ZrVSnSe6 (Cm) by rVV10 -> calculated band gap 0.00 eV